Simulation summary

1. chondrodite (Mg5Si2O8F2): HSE06 ε_inf 2.52, index of refraction (n) 1.59, refractive index anisotropy (Δn) 0.030, sub-gap reflectivity R 0.052, electronic polarizability 14.3 Å³ per formula unit [lab value: refractive index = 1.612 (chondrodite, at 589 nm, greatest principal value, synthetic), size of the birefringence = 0.03 (chondrodite)]
2. Li2MnSiO4 (Pmn2_1, orthorhombic): r2SCAN+U and HSE06 stiffness coefficient c44 37.1 GPa, stiffness coefficient c55 50.7 GPa, stiffness coefficient c66 50.1 GPa